Simulation summary

With rev-vdW-DF2, we obtain for Hf4ZrSe8Te2 (P3m1) (at 2 GPa) a volume per atom of 24.6 A^3/atom.
Calculations on Sr₃MoO₆ (strontium molybdenum oxide) (C2/m) (under 5 GPa pressure) with DFT-HSE06 yield a volume per atom of 14.2 A^3/atom.